PBEsol on rescaled r2SCAN geometries predicts that F trapped at a vacancy in Re in P63/mmc (F next to 3 Re, including the vacancy's formation, F taken from F2 gas) (remark: not checked against measurements) has a heat of solution without zero-point correction of 1.94 eV and a solution energy E_sol with r²SCAN ZPE of 1.97 eV.
rev-vdW-DF2 predicts that the reaction Rh(CH2CHCH2)* → Rh* + CH2CHCH2* on Al/Rh-terminated RhAl(110) precovered with 3.0 Cl per nm² (slab area 1.01 × 10⁻¹⁴ cm² per cell) (remark: this method missed its lab check on clean surfaces' barriers; the layer rearranges into a higher form than its reference, and a lower one may exist; DFT didn't follow the whole path) has an E_TS − E_IS, with the adsorbed reactant as initial state of 1.04 eV.